* CeZr2N4 (space group Cmcm), (130) surface: DFT-r2SCAN ionization energy 3.57 eV
* Cd2ZnTe2Se (space group Cmc21), Na on Cd's site: derived from HSE06 and from a hydrogen-like model (on r²SCAN+rVV10's band mass) energy distance of the dopant acceptor level from the valence or conduction band edge, whichever is closer 0.06 eV